DFT results

- CaHgMo2O8 in I-4, H in an interstitial position: a hydrogen-like model (on r2SCAN+rVV10's band mass) (remark: a hydrogen-like estimate) Hi donor depth below the CBM, calculated with the HSE06 hybrid functional 0.05 eV, depth of the deepest CTL from the closest band edge (HSE06 hybrid functional) 0.05 eV